Calculations on the zirconium–gallium complex (Zr_Al–Ga_Al) in aluminium nitride (charge 0, spin 1/2, about Cs symmetry, nucleus: Al with 4 N at 1.85 to 1.90 Å, 3.25 Å from the atom with the most spin, mean of 2 alike) with HSE06 (remark: the isotropic part lacks core polarization) yield an a_iso(²⁷Al) of 5.24 MHz and a b(²⁷Al) = (A∥ − A_iso)/2 of 0.69 MHz.